crystal & space group & case & theory & remark & result & expt. \\
\hline
Ti6HfAl & P-6m2 & -0.5% biaxial strain in the (0001) plane & HSE06 & without LO-TO splitting & highest optical phonon frequency at Γ 290 cm^-1 & - \\
Sc₂S₃ & Pnma & - & HSE06 & doubtful: the result may have an error that comes from the set-up or the analysis & mean first-shell distance ⟨R⟩ for the S site 2.684 Å & - \\
GaAlInB2N5 & Cm & -2.4% biaxial strain in the (001) plane, other dimensions held & r²SCAN+D3(BJ) & - & theoretical E_gap 2.45 eV & - \\
BaIrNiCu & R3m & - & HISS & without LO-TO splitting & highest optical phonon frequency at Γ 244 cm^-1 & - \\
InGaBSb₃ & Cm & - & PBEsol & - & cell volume per atom 26.2 Å^3/atom & - \\
NbHfTaC₃ & Imm2 & - & AM05 & - & cell volume per atom 11.4 Å^3/atom & - \\
Y₂ZrN₃ & I4/mmm & - & PET-OMAD-S (machine-learned potential) & - & cell volume per atom 13.3 Å^3/atom & - \\
Al₃GaO₄ & P1 & - & r2SCAN & - & lowest optical phonon frequency at Γ (imaginary shown as negative) 145.4 cm^-1; relative permittivity ε_r (electronic contribution, averaged over directions) 3.888; polarization-averaged long-wavelength refractive index 1.972 & - \\
TaW2MoSi8 & Cmmm & - & r²SCAN+SOC & - & electronic DOS in a window of about ±0.4 eV centered on the Fermi energy 0.192 states/eV per atom & - \\
WHfMoO₆ & P312 & - & PBEsol & - & E_f -2.31 eV atom⁻¹ & - \\
C40 CrSi2 & P6222 & -2% biaxial strain in the (0001) plane & HSE06 & - & theoretical E_g (direct) 1.716 eV; strain-induced change in total energy 14.81 meV per atom; direction-averaged in-plane stress σ_ip (positive for tension) -10.76 GPa & unstrained CrSi2 (P6222): smallest direct gap 0.67 eV (optical absorption) \\
Al₃B₂P₄Sb & R3m & - & HSE06 & - & cell volume per atom 18.1 Å^3/atom & - \\
Na₂InGaH₄ & Amm2 & - & PET-OMat-S (machine-learned potential) & without LO-TO splitting & highest optical phonon frequency at Γ 1593 cm^-1 & - \\
Hf₃S₄Se₂ & P3m1 & - & rSCAN & - & electron band mass 0.60 m_0 & - \\
Ca4PAsI2 & P2/m & - & r2SCAN & - & hole effective mass m_h* harmonically averaged over directions 0.723 m_0; shear modulus (VRH average) 22.55 GPa; VRH Young's modulus 55.69 GPa; Poisson's ratio (Voigt–Reuss–Hill average) 0.235; speed of sound (longitudinal, polycrystalline) 4.279 km/s; polycrystalline shear wave velocity 2.519 km/s & - \\
CsPbBr₃ & Cmcm & ε_biax = +1.2% in the (010) plane & r2SCAN & - & first-shell Br bond distance (max.) 3.068 Å; strain along the (010) plane normal -2.102 % & - \\